Simulation summary

| Formula | Symmetry | Functional | Remark | Result |
|---|---|---|---|---|
| Tl2CaF4 | No. 139 | r2SCAN+rVV10 | - | V/N 18.1 A^3/atom |
| GaAs:Be (N_Be = 10^17 cm⁻³, T_growth = 750 °C, anion share = 0) | - | Our DFT code (r2SCAN) | - | common logarithm of the number of holes per cubic centimeter 17.31; log10 of the solubility limit in cm⁻³ 19.59; μ − μ_sat -0.864 eV |
| 1.5% tensile-strained F/Si6/methyl film doped with 1.7×10¹³ holes/cm² | - | Quantum ESPRESSO (PBE, charged gate) | - | Stark shift of the band gap -48 meV |
| LuYO2S | No. 156 | DFT (r2SCAN) | - | magnetic moment 0.00 μB per atom |
| Be/Te co-doped AlAs (Be: 10^19.12 cm⁻³, Te: 10^19.1 cm⁻³, growth temperature: 900 °C, anion share: 0.34) | - | VASP (PBEsol) | in holes, at the solubility limit | common logarithm of the doping limit per cubic centimetre 19.59 |
| (021)-oriented LaPdGe surface | No. 59 | DFT (r2SCAN) | - | electron work function 2.69 eV |
| rubidium orthovanadate (Rb3VO4) | No. 59 | DFT (r2SCAN) | - | V/N 20.2 A^3/atom |
| Tl2U2O7 | No. 74 | DFT (r2SCAN) | - | V/N 17.6 A^3/atom |
| L12 VRh3 | - | r2SCAN+rVV10 | - | crystal density 11.21 g/cm^3; decomposition energy ΔEd (compound minus competing phases) 10 meV/atom; cohesive energy 6.02 eV atom⁻¹; density of states at the Fermi energy 0.52 per eV per atom |
| SrSc2Se4 | No. 63 | r2SCAN+rVV10 | - | E_f -2.09 eV atom⁻¹ |
| (100)-oriented Rb2LiBi surface | No. 63 | HSE06, with the vacuum from r2SCAN+rVV10 | - | HSE06-calculated ionization energy (IE) 2.54 eV; depth of the HSE06 conduction band minimum below the vacuum level 1.67 eV |
| Ga15AlO16(OH)16 | No. 3 | DFT (r2SCAN) | - | V/N 7.7 A^3/atom |
| (201)-oriented NbRuB surface | No. 51 | DFT (r2SCAN) | - | electron work function 4.46 eV |
| Tl2SeO3 | P-3m1 | hybrid DFT (HSE06) | - | calculated bandgap 3.17 eV |
| MgPtAl | P4/nmm | DFT (r2SCAN) | - | crystal density 7.82 g/cm^3; decomposition energy ΔEd (compound minus competing phases) 74 meV/atom; cohesive energy 4.51 eV atom⁻¹; density of states at the Fermi energy 0.35 per eV per atom |
| Br–Si–O–Si(O)–H dimer structure | - | DFT (PBE) | - | energy cost of strain and steric crowding 0.86 eV per dimer |